DFT results

- SnAgCl3 (No. 161): r²SCAN+rVV10 total magnetic moment per atom 0.00 Bohr magnetons per atom
- Li2F (No. 166): r²SCAN+rVV10 total magnetic moment per atom 0.00 Bohr magnetons per atom
- Sn3Cd2S8 (No. 166): r²SCAN+rVV10 total magnetic moment per atom 0.00 Bohr magnetons per atom
- Zn2LuSbO6 (No. 146): r2SCAN meta-GGA total magnetic moment per atom 0.00 Bohr magnetons per atom